Simulation summary

compound; space group; system; method; result
Ga4TeSe2S; P3m1, No. 156; -3.6% biaxial strain in the (0001) plane, other dimensions held; PBE+D3(BJ); "⟨d_NN⟩ 2.434 Å; shortest center-to-vertex distance in the S coordination polyhedron 2.365 Å; largest S–ligand distance in the first coordination shell 2.365 Å"
Sr2AlSbO6; Fm-3m; +2.25% uniaxial strain along [110], other dimensions held; DFT (PBE); "⟨d_NN⟩ 2.119 Å; shortest center-to-vertex distance in the O coordination polyhedron 1.928 Å; largest O–ligand distance in the first coordination shell 2.011 Å"
Zr4S5Se3; -; two-dimensional crystal, +1.6% biaxial strain in its plane; DFT (PBEsol); "⟨d_NN⟩ 2.587 Å; separation of the outermost nuclei along the surface normal 3.234 Å; shortest center-to-vertex distance in the S coordination polyhedron 2.549 Å; largest S–ligand distance in the first coordination shell 2.567 Å"
6H-silicon carbide; P63mc, No. 186; +3% uniaxial strain along [0001], other dimensions held; DFT (PBEsol); "⟨d_NN⟩ 1.899 Å; shortest center-to-vertex distance in the C coordination polyhedron 1.898 Å; largest C–ligand distance in the first coordination shell 1.943 Å"